Calculated properties

Formula  Space group  Theory  Result
tetragonal Rb4Cs2O  #139  r²SCAN  smallest eigenvalue of the plasma frequency tensor 1.50 eV; ratio of the second-largest to the largest principal plasma energy 1; fraction of incident solar radiation absorbed by a flat surface 51 %; luminous transmittance in daylight (10 nm film) 91 %; plasmonic FOM (−Re ε/Im ε) at 633 nm 0.87; reflectance at 633 nm 45 %
Hf6PtC4  Cmcm  r2SCAN+rVV10  bulk modulus 212 GPa